{"compound": "4H-silicon carbide", "space_group": "#186", "system": "Ga-on-C substitution (GaC), hexagonal C position in the 4H lattice, charge q = +2, 3 unpaired e⁻", "method": "PBEsol (partly with r2SCAN force constants) + T-matrix", "remark": "not checked against measurements; the defect's scattering is probably a little low; a charged defect's resonance can depend on the cell's size; leaves out scattering by the defect's spin or reorientation; from a small supercell, whose images affect the defect strongly", "ν_res, lowest resonant scattering frequency of phonons, sharp or broad, from phase shifts [THz]": 3.9}